DFT results

[r²SCAN+rVV10] Fe(acac)3 adsorbed on α-cristobalite SiO2(101) with 4.9 single silanols per nm², coverage 0.61 per nm², intact: deformation energy of the substrate = 0.26 eV, E(adsorbate in adsorbed geometry) − E(relaxed free adsorbate) = 0.09 eV, interaction energy between the distorted adsorbate and distorted surface = -1.85 eV, non-local dispersion part of the adsorption energy = -0.60 eV
[r²SCAN+rVV10] CH4 adsorbed on Si(100)-(2×1), with one OH and one H on each dimer, and every OH on the same side of the row, coverage 0.85 per nm², intact: deformation energy of the substrate = 0.01 eV, E(adsorbate in adsorbed geometry) − E(relaxed free adsorbate) = 0.00 eV, interaction energy between the distorted adsorbate and distorted surface = -0.15 eV, non-local dispersion part of the adsorption energy = -0.10 eV, change in vibrational zero-point energy (ZPE) due to adsorption = 0.03 eV, top harmonic vibrational wavenumber of the adsorbate = 3143 cm-1